1. In2GaAs2Sb (I-4m2), (100) surface, 6.4 Å film: GW (G₀W₀@r2SCAN) computed band gap 0.90 eV
2. GeSi2O6 (C2/c), (010) surface, 11.1 Å film: vdW-DF3-opt1 computed band gap 3.02 eV
3. GaAlBi2 (R3m), (11-20) surface, 11.2 Å film: rev-vdW-DF2 (remark: doubtful: the gap is so narrow that the bands may be crossed or inverted) computed band gap 0.08 eV
4. Nb4Ru (C2/m): HSE06 computed band gap 0.00 eV
5. La3In2Ge (P-3m1): GGA-PBEsol computed band gap 0.00 eV
6. Al3 As5 B2(11-20) (R3m), 3.7 Å thin film: HSE06 computed band gap 1.77 eV
7. C1 Y3(11-20) (R-3m), 5.3 Å thin film: rMS-RPBEl computed band gap 0.00 eV
8. Bi5 In2 Ni4 Sn1 (P-42m): r2SCAN+rVV10 computed band gap 0.00 eV
9. Ti4AlSiN2 (P-6m2), (11-20) surface, 5.9 Å film: HSE12s computed band gap 0.00 eV
10. Cs2 H2 Pd1(001) (Pnnm), 10.8 Å thin film: r2SCAN+SOC computed band gap 1.96 eV
11. Sr4 Te3(11-20) (R-3m), 11.5 Å thin film: HSE06 computed band gap 0.00 eV
12. C8 Nb1 Si2 Ti4 W1 (Pm): HSE06 computed band gap 0.00 eV
13. I2 N2 S1 (P2_1/c): HSE06+D3(BJ) computed band gap 2.68 eV
14. B1 Cu2 Ga1 S4 (Ama2): GW (G₀W₀@HSE06) computed band gap 1.03 eV
15. Sr3SSe2 (P-3m1), (11-20) surface, 4.3 Å film: HSE06 computed band gap 3.29 eV
16. In2 O1 Ti6 (Fm-3m): HSE06 computed band gap 0.34 eV
17. Al1 Pd2 Sr2(100) (Fdd2), 7.7 Å thin film: r²SCAN computed band gap 0.00 eV
18. Al3 Cu2 Ni1 (P4/mmm): HSE06 computed band gap 0.00 eV
19. TlPtAsO6 (P312): HSE06 computed band gap 1.72 eV
20. O8 Sn1 Zr3 (Immm): HSE06 computed band gap 4.31 eV
21. As1 Bi1 Ni4 Sb2 Zr3 (I222): GGA-PBEsol computed band gap 0.54 eV
22. Pb5 S1 Te4(11-20) (R-3m), 9.0 Å thin film: HSE06 computed band gap 1.52 eV
23. Cu1 In3 La1(100) (I4mm), 4.5 Å thin film: GAM computed band gap 0.00 eV
24. Hf1 Mo2 Nb6 (C2/m): HSE06 computed band gap 0.00 eV
25. Ge2SeTe (R3m), (11-20) surface, 6.1 Å film: HSE06 computed band gap 1.12 eV
26. Hf1 V3 (Fm-3m): GGA-PBEsol computed band gap 0.00 eV
27. Ge1 La1 N1 Ni2(100) (Cmcm), 7.3 Å thin film: GGA-PBEsol computed band gap 0.00 eV
28. Cd1 S3 Zn2 (P31m): GGA-PBEsol computed band gap 1.60 eV
29. Au4 Cu4 In1(100) (I4/m), 16.1 Å thin film: HISS computed band gap 0.00 eV
30. Pd1 S1(101) (P4_2/mmc), 15.1 Å thin film: HISS computed band gap 1.57 eV; vs observed: Pd1 S1 (P42/m): band gap 1.6 eV (approximate, n-type)
31. Cd1 O1, thin film exposing the (101) face, ~10 Å thick, outermost Cd replaced by Hg: LDA computed band gap 0.82 eV
32. Au1 Ba1 Sc1 Se3 (P2_1/m): N12-SX computed band gap 0.93 eV